With r2SCAN+rVV10, we obtain for a freestanding (100)-oriented film of θ-phase Al₂O₃ (C2/m, 6 cation layers thick) (p(2×1), on each face 1 sets of 3 O exchanged for 2 N per 33 Å² cell, hkl on a = 11.8, b = 2.9, c = 5.6 Å) (remark: not checked against measurements) a distance between cation planes 1 and 2, counting inward from the surface (average of top and bottom faces) of 3.085 Å, a distance between cation planes 2 and 3, counting inward from the surface (average of top and bottom faces) of 2.878 Å and a distance between cation planes 3 and 4, counting inward from the surface (average of top and bottom faces) of 2.845 Å.